Formula & Space group & System & Functional & Remark & Substitution energy [eV] \\
\hline
monoclinic Sc$_5$InN$_6$ & No. 10 & Al at the Sc position (site 3 of 3), 1 in 10 & DFT (PBEsol) & - & 2.1 \\
monoclinic Mo$_4$As$_3$P & No. 6 & Si at the As position (site 1 of 3), 1 in 12 & SevenNet-0 (machine-learned potential) & - & -0.2 \\
triclinic Cd$_2$Zn$_5$Te$_7$ & No. 1 & Hg at the Zn position (site 2 of 5), 1 in 10 & DFT-LDA & doubtful: it includes the strain energy of another functional's geometry & 0.6 \\
monoclinic Ti$_6$O & No. 12 & B at the O position, 1 in 4 & MACE-MPA-0 (machine-learned potential) & - & 5.4 \\
hexagonal Sc$_5$Si$_3$ & No. 193 & Sb at the Sc position (15-fold site), 1 in 20 & r2SCAN meta-GGA & - & 1.7 \\
Si4C & C2 & P substituting for Si (site 4 of 5), 1 in 32 & HSE06 hybrid DFT & - & 1.2 \\
tetragonal BaIrGe & No. 129 & As at the Ge position, 1 in 16 & r2SCAN meta-GGA & - & -0.4 \\
Mo3Ir & Pm-3n & Hf substituting for Ir, 1 in 8 & r2SCAN meta-GGA & - & 0.6 \\
rhombohedral AgTl$_2$I$_3$ & No. 148 & Br at the I position (1-fold site), 1 in 18 & r2SCAN meta-GGA & - & -0.3 \\
Cs2Mn3Te4 & Ibam & As substituting for Te, 1 in 16 & DFT (PBEsol) & not the ground state; doubtful: it relaxed to a cell whose proportions differ from the given one's by over 8% & 0.8 \\
rhombohedral Ca$_2$Rh$_3$Zn & No. 166 & Ga at the Zn position, 1 in 4 & vdW-DF3-opt2 & doubtful: it includes the strain energy of another functional's geometry & -0.7 \\
tetragonal Si$_7$C & No. 121 & N at the C position, 1 in 8 & HSE06 hybrid DFT & doubtful: it includes the strain energy of another functional's geometry & 0.2 \\
orthorhombic Cu$_2$GeSe$_3$ & - & Bi at the Se position (next to 3 Cu and 1 Ge), 1 in 15 & r2SCAN+D3(BJ)-ATM & - & 1.8 \\
tetragonal MgGa$_2$ & No. 139 & Zn at the Mg position, 1 in 9 & DFT (PBEsol) & - & 0.3 \\
rhombohedral Hf$_8$C$_4$N & No. 166 & Bi at the Hf position (3-fold site), 1 in 16 & SCAN+rVV10 & doubtful: it includes the strain energy of another functional's geometry & 4.1 \\
monoclinic SrGa$_4$O$_7$ & No. 15 & Zn at the Ga position (site 1 of 2), 1 in 8 & OFR2 & doubtful: it includes the strain energy of another functional's geometry & 3.1 \\
AgCrP2S6 & P2/c & Hg substituting for Ag, 1 in 4 & HSE06 hybrid DFT & not the ground state; doubtful: it includes the strain energy of another functional's geometry & 1.1 \\
tetragonal La$_2$PtCu$_3$Al$_4$ & No. 115 & Si at the Al position (site 2 of 3), 1 in 16 & r2SCAN+SOC & - & -0.2 \\
Hf2CoAl8 & Cmmm & In substituting for Al (site 1 of 3), 1 in 24 & MACE-MPA-0 (machine-learned potential) & - & 0.7 \\
tetragonal Ag$_{12}$Ga$_3$Sn & No. 123 & Pb at the Ga position (site 2 of 2), 1 in 6 & r2SCAN+SOC & doubtful: it includes the strain energy of another functional's geometry & 0.5 \\
tetragonal Rb$_2$TeCl$_2$Br$_4$ & No. 87 & Al at the Te position, 1 in 4 & DFT (PBEsol) & doubtful & -2.3 \\
MgHfBi & I4/mmm & Zr substituting for Hf, 1 in 10 & r2SCAN meta-GGA & - & -0.4 \\
SnSSe & F-43m & Br substituting for S, 1 in 16 & PET-OMat-S (machine-learned potential) & - & -0.6 \\
rhombohedral Sb$_2$Se$_2$Te & No. 160 & Ta at the Sb position (next to 6 Se), 1 in 14 & optB88-vdW & - & -0.4 \\
orthorhombic IrBi₃O₇ & Cmcm, orthorhombic & Cl substituting for O (site 2 of 4), on 1 of 28 sublattice sites & DFT-LDA & doubtful: it includes the strain energy of another functional's geometry & 2.8 \\
hexagonal Pd$_2$Bi & No. 189 & Ni at the Pd position (13-fold site), 1 in 18 & r2SCAN meta-GGA & - & 1.1 \\
chalcopyrite ZnSiAs2 & I-42d & Pb substituting for Zn, 1 in 10 & PET-MAD-S 1.6 (machine-learned potential) & - & 2.1 \\
monoclinic Sr$_2$SnO$_2$S$_2$ & No. 12 & Se at the S position, 1 in 8 & SevenNet-l3i5 (machine-learned potential) & - & 0.2 \\
CoIn6 & P4/mmm & Ga substituting for In (site 1 of 3), 1 in 24 & r2SCAN+SOC & - & 0.2 \\
trigonal Sc$_2$Se & No. 164 & P at the Se position, 1 in 9 & MACE-MPA-0 (machine-learned potential) & - & 0.3 \\
K2CdO2 & Pbcn & Ca substituting for K, 1 in 16 & HSE06 hybrid DFT & - & -1.3 \\
tetragonal MgHgZn$_2$S$_4$ & No. 121 & Se at the S position, 1 in 16 & HSE06 hybrid DFT & - & 0.2 \\